First-principles data

According to PET-OMat-S+D3(BJ) (machine-learned potential), RbKSb2S4 [C2] (+1.6% biaxial strain in the (001) plane) has a strain energy per atom of 1.704 meV/atom and an average in-plane stress (σxx + σyy)/2 (tensile > 0) of 0.541 GPa.
According to DFT (PBEsol), TiSi2-type RuAl2 (-3% biaxial strain in the (001) plane) has a strain energy per atom of 32.06 meV/atom and an average in-plane stress (σxx + σyy)/2 (tensile > 0) of -13.35 GPa.
According to MS2, Al2AsSb [P-4m2] (-1.5% uniaxial strain along [110], other dimensions held) has a strain energy per atom of 1.863 meV/atom and a tension-positive uniaxial stress of -1.527 GPa.
At the DFT-LDA level, LiBiS2 [R-3m] (+1.5% biaxial strain in the (0001) plane, other dimensions held) shows a strain energy per atom of 3.447 meV/atom and an average in-plane stress (σxx + σyy)/2 (tensile > 0) of 1.957 GPa.
According to hybrid DFT (HSE06), Ag2In [Cmcm] (+1.5% biaxial strain in the (001) plane) (remark: doubtful) has a strain energy per atom of 2.883 meV/atom.
At the PET-OMAD-S (machine-learned potential) level, YRuIr [Imma] (+1.5% biaxial strain in the (001) plane) shows a strain energy per atom of 5.203 meV/atom and an average in-plane stress (σxx + σyy)/2 (tensile > 0) of 3.107 GPa.
At the DFT (PBEsol) level, ZnTiN2 [I-42d] (+4.5% biaxial strain in the (001) plane) shows a strain energy per atom of 21.29 meV/atom and an average in-plane stress (σxx + σyy)/2 (tensile > 0) of 6.379 GPa.
According to DFT (PBEsol), Pb5Se4Te [R-3m] (-1% biaxial strain in the (0001) plane) has a strain energy per atom of 1.320 meV/atom and an average in-plane stress (σxx + σyy)/2 (tensile > 0) of -0.726 GPa.
According to r²SCAN+D3(BJ)-ATM, B3 BeS (+1% biaxial strain in the (110) plane) has a strain energy per atom of 2.030 meV/atom and an average in-plane stress (σxx + σyy)/2 (tensile > 0) of 2.251 GPa.
At the DFT (PBEsol) level, Hg4Zn3Se2Te5 [R3m] (+2.4% biaxial strain in the (11-20) plane, other dimensions held) shows a strain energy per atom of 10.99 meV/atom and an average in-plane stress (σxx + σyy)/2 (tensile > 0) of 2.330 GPa.
At the BLYP level, CsInBr2 [R-3m] (+0.75% biaxial strain in the (0001) plane) shows a strain energy per atom of 0.261 meV/atom and an average in-plane stress (σxx + σyy)/2 (tensile > 0) of 0.119 GPa.
At the MACE-MPA-0 (machine-learned potential) level, GdCuOSe [P4/nmm] (+1.5% uniaxial strain along [100]) shows a strain energy per atom of 1.488 meV/atom and a tension-positive uniaxial stress of 1.842 GPa.
According to Stillinger-Weber (force field), 4H-ZnS (+2.4% uniaxial strain along [11-20]) has a strain energy per atom of 2.126 meV/atom and a tension-positive uniaxial stress of 1.561 GPa.
According to DFT (r2SCAN), Pb4SnSe2Te3 [R3m] (-3% biaxial strain in the (0001) plane) has a strain energy per atom of 13.49 meV/atom and an average in-plane stress (σxx + σyy)/2 (tensile > 0) of -2.253 GPa.
At the PET-OMat-S (machine-learned potential) level, AlB2-type ScB2 [P6/mmm] (+1.6% biaxial strain in the (0001) plane, other dimensions held) shows a strain energy per atom of 8.395 meV/atom and an average in-plane stress (σxx + σyy)/2 (tensile > 0) of 7.933 GPa.
At the DFT (PBEsol) level, PbTe [P63/mmc] (-2.4% biaxial strain in the (11-20) plane) shows a strain energy per atom of 6.016 meV/atom and an average in-plane stress (σxx + σyy)/2 (tensile > 0) of -1.168 GPa.